DFT results

Within r2SCAN, a Zn atom (neighbours O at 1.92, 1.94, 2.02 and 2.03 Å; nearest metal Ga at 3.06 Å; 2.67 Å from the defect) at interstitial H (charge +1; as a hydroxyl; nearest metals Zn at 2.5 Å, Zn at 2.5 Å, In at 2.6 Å, Zn at 2.7 Å and Ga at 3.1 Å) in amorphous InGaZnO4 (remark: not checked against measurements; a learned potential made the glass; includes a lasting rearrangement of the glass; without the cell's charged background, about 0.2 eV higher per unit of positive charge; with the core hole its sign may differ) is found to have a ΔE_B(Zn 1s, initial state) with respect to the pristine-film Zn average of -0.42 eV and a defect-induced initial-state shift in the Zn 1s binding energy of the same atom of -0.27 eV.